Simulation summary

| Formula | Space group | System | Functional | Remark | Result |
|---|---|---|---|---|---|
| trigonal KVTeO6 | P-31c | - | DFT (r2SCAN) | - | mass per unit volume 3.88 g cm⁻³; energy relative to the most stable decomposition products 53 meV/atom; atomisation energy per atom 4.57 eV/atom |
| CoBO3 | R-3c | ion: Cu, by: interstitial, directions: 1 | a search for hops corrected in HSE06 (with a learned potential, which alone relaxed some or all structures) | - | HSE06 migration barrier of interstitial Cu along the lowest-energy path 0.38 eV |
| monoclinic Hf3Ti3C5O (131) | Cm | - | DFT (r2SCAN) | on the second side of (131), nearest to C and Hf | r2SCAN dissociative adsorption energy of CH4 (adjacent fragments) 0.37 eV |
| PrYSiO4Te | Pbcm | - | the study of doping limits (r2SCAN, against HSE06's band edges) | - | lowest Fermi level attainable by p-type doping, referenced to the VBM -0.01 eV; EC − EF at the n-type doping limit 1.12 eV |
| orthorhombic W4CoSi2 | Cmmm | - | DFT (r2SCAN) | - | net magnetic moment μ 0.00 μB/atom |
| BeTe | F-43m | - | G0W0@r2SCAN, before the exciton | - | calculated QP gap Eg (G₀W₀, no e–h interaction) 3.22 eV |
| monoclinic Lu14RhHfW8O48 | P2 | - | DFT (r2SCAN) | - | enthalpy of formation -3.15 eV/atom |
| monoclinic Li2TiS3 | C2/m | - | DD-RSH-CAM | - | calculated DD-RSH-CAM direct–fundamental gap difference Eg,dir − Eg 0.12 eV |